* gas-phase dissociation ZrCl4(SMe2)⁺ (in loosely held pieces) → ZrCl3(SMe2) + Cl⁺: ωB97M-V//ωB97X-D3(BJ) (remark: not checked against measurements) dissociation energy at 0 K 8.70 eV
* gas-phase dissociation GeCl3(NMe2)⁺ → GeCl2(NMe2) + Cl⁺: ωB97M-V//ωB97X-D3(BJ) (remark: not checked against measurements) dissociation energy at 0 K 8.30 eV
* the gas-phase dissociation MoCl4(OEt)⁻ → MoCl4 + OEt⁻: ωB97M-V//ωB97X-D3(BJ) (remark: not checked against measurements) dissociation energy at 0 K 4.39 eV
* gas-phase dissociation B(CH2Ph)Cl2⁻ → BCl2⁻ + CH2Ph: ωB97M-V//ωB97X-D3(BJ) (remark: not checked against measurements) dissociation energy at 0 K 2.82 eV
* the gas-phase dissociation WF5(OSiMe3)⁻ → WF5 + OSiMe3⁻: ωB97M-V//ωB97X-D3(BJ) (remark: not checked against measurements) dissociation energy at 0 K 4.28 eV
* gas-phase dissociation WCp(CO)2(NO)⁺ → WCp(CO)(NO) + CO⁺: ωB97M-V//ωB97X-D3(BJ) (remark: not checked against measurements; a ground state's spin is unsure) dissociation energy at 0 K 9.27 eV
* the gas-phase dissociation GaH3(NCMe)⁻ → GaH3⁻ + MeCN, NCMe: acetonitrile: ωB97M-V//ωB97X-D3(BJ) (remark: not checked against measurements) dissociation energy at 0 K 0.50 eV
* gas-phase reaction AlCl₂(NC₄H₈)⁻ → AlCl(NC₄H₈) + Cl⁻, ligand: pyrrolidino: ωB97M-V//ωB97X-D3(BJ) (remark: not checked against measurements) dissociation energy at 0 K 2.22 eV